Computed values

Within r2SCAN, AuCa$_{2}$Rh in P4/mmm is found to have a field gradient Vzz (Au) of 9.52 ×10²¹ V/m², a field gradient's asymmetry (Au) of 0.00, a quadrupole coupling size (Au) of 126 MHz and a highest NQR line (Au) of 63.0 MHz.
Within r2SCAN+SOC, FeNi$_{6}$Pd$_{2}$ in C2/m is found to have a magnetic anisotropy constant of 0.0028 MJ/m³ and a magnetic anisotropy energy of 0.0003 meV per magnetic atom.
Ti2VAu in Ama2 was studied in r2SCAN, where its quadrupole coupling size (Au) equals 45.1 MHz and its highest NQR line (Au) equals 24.3 MHz.
LaHfTiIr2 in I-4m2 was studied in r2SCAN, where its field gradient Vzz (Ir) equals -22.1 ×10²¹ V/m², its field gradient's asymmetry (Ir) equals 0.12, its quadrupole coupling size (Ir) equals 436 MHz and its highest NQR line (Ir) equals 219 MHz.
Within r2SCAN with HSE06 band edges, a magnesium substitutional on indium in ordered In$_{0.5}$Ga$_{0.5}$N in Pmc2$_{1}$ (at the chemical potentials of the host's decomposition phases) is found to have a formation energy with Fermi level in mid gap of 1.07 eV.
Within r2SCAN with HSE06 band edges, a lutetium-on-niobium antisite in scheelite lutetium orthoniobate (in the growth regime where the defect forms most readily) is found to have a formation energy with Fermi level at valence band top (charge +1) of 2.55 eV, a formation energy with Fermi level at valence band top (charge -1) of 4.67 eV and a formation energy with Fermi level at valence band top (charge -2) of 5.79 eV.
Within r2SCAN+SOC, CuS$_{2}$Y in P2$_{1}$2$_{1}$2$_{1}$ (remark: The undoped crystal's own electrons and holes change the coefficient by 10 μV/K or more up to 10¹⁸ per cm³ at 900 K, and the second set's often at heavier doping and lower temperature too. Those values hang on the gap, and on giving electrons and holes the same relaxation time. r2SCAN usually makes a gap too narrow. HSE06 gives these bands a gap of 2.10 eV) is found to have a undoped Seebeck coefficient (600 K) of -557 μV/K.
Within HLE17, BaIn$_{2}$La$_{2}$S$_{7}$ in Pbam (r²SCAN-relaxed geometry) is found to have a theoretical band gap of 1.7 eV.
The 193Ir Mössbauer spectrum of Ga$_{3}$Ge$_{2}$IrMg$_{3}$ in P$\bar{6}$2m was studied in r2SCAN, where its quadrupole splitting (Ir) equals 1.91 mm/s, its field gradient Vzz (Ir) equals 12.4 ×10²¹ V/m² and its field gradient's asymmetry (Ir) equals 0.00.
KO$_{2}$PdRb$_{2}$ in Pnnm was studied in r2SCAN+rVV10, where its mean Bader basin volume (Rb) equals 26.7 Å³, its mean Bader basin volume (K) equals 21.2 Å³, its mean Bader basin volume (Pd) equals 31.3 Å³ and its mean Bader basin volume (O) equals 16.9 Å³.
Within r2SCAN, VCrFeGa in F-43m is found to have an electrons per atom (filled shells, V 3d) of 3.9, a band centre from the Fermi level (filled shells, V 3d) of -2.26 eV, an electrons per atom (filled shells, Cr 3d) of 5.2, a band centre from the Fermi level (filled shells, Cr 3d) of -2.28 eV, an electrons per atom (filled shells, Fe 3d) of 6.7 and a band centre from the Fermi level (filled shells, Fe 3d) of -2.90 eV.
Al$_{2}$Ir$_{2}$MnNiV$_{2}$ in P$\bar{4}$m2 was studied in r2SCAN+SOC, where its orbital moments (spins along c, Mn) equals 0.031 μB, its orbital moments (spins along c, Ni) equals 0.021 μB, its orbital moments (spins along a, Mn) equals 0.006 μB and its orbital moments (spins along a, Ni) equals 0.019 μB.
CaAlSiN$_{3}$ (calcium aluminum silicon nitride) in P2$_{1}$ was studied in r2SCAN, where its hole polaron mass equals 3.9 m_e.
Fm-3m PbS(111) on P63mc CdS(0001)A was studied in r2SCAN+rVV10 with HSE06 band edges (remark: this method missed its lab check), where its conduction offset (film less substrate) equals -0.24 eV.
Within HSE06+SOC, SnAs4Te7 in P-3m1 is found to have a undoped Seebeck coefficient (a, 300 K) of -57 μV/K, a undoped Seebeck coefficient (a, 600 K) of -12 μV/K, a undoped Seebeck coefficient (a, 900 K) of -30 μV/K, a undoped Seebeck coefficient (c, 300 K) of 520 μV/K and a undoped Seebeck coefficient (c, 600 K) of 312 μV/K.
Within r2SCAN+SOC, AuCrSe2 in R-3m is found to have an orbital moments (spins along c, Cr) of 0.019 μB, an orbital moments (spins along c, Se) of 0.007 μB and an orbital moments (spins along a, Cr) of -0.011 μB.
SrRuO$_{3}$ (monostrontium ruthenate) in R$\bar{3}$c was studied in PBEsol, where its current weighted mean free path at 300 K equals 4.5 nm and its currents spin polarisation towards the majority equals -71 %.
Within r2SCAN+rVV10, Al$_{2}$AuCuTe$_{4}$ in I$\bar{4}$ is found to have a quadrupole coupling size (Au) of 13.5 MHz and a highest NQR line (Au) of 6.75 MHz.
Within r2SCAN+SOC, CsBa2Cr2H11 in I4/mmm is found to have an orbital moments (spins along a, Cr) of -0.017 μB.
Within r2SCAN, Ca$_{2}$CuGe$_{3}$ in Pmm2 is found to have a daylight through a 10 nm film of 36 %.
Li$_{2}$CeN$_{2}$(0001) (P$\bar{3}$m1) on a CrGeTe$_{3}$(0001) (R$\bar{3}$) substrate was studied in r2SCAN+rVV10 with HSE06 band edges (remark: this method missed its lab check), where its valence offset (film less substrate) equals -0.16 eV and its conduction offset (film less substrate) equals 1.95 eV.
CaGe$_{2}$NbO$_{7}$ in C2 was studied in r2SCAN, where its rms displacement along one axis at 298 K (Ca) equals 0.111 Å, its rms displacement along one axis at 298 K (Ge) equals 0.071 Å, its rms displacement along one axis at 298 K (Nb) equals 0.066 Å and its rms displacement along one axis at 298 K (O) equals 0.101 Å.
CrMn6Ge6 in P6/mmm was studied in r2SCAN+SOC, where its orbital moments (spins along c, Cr) equals -0.005 μB, its orbital moments (spins along c, Mn) equals 0.022 μB, its orbital moments (spins along a, Cr) equals -0.004 μB and its orbital moments (spins along a, Mn) equals 0.018 μB.
Ir$_{3}$Ti$_{4}$V in I4/mmm was studied in r2SCAN, where its elastic constant (C66) equals 81.2 GPa.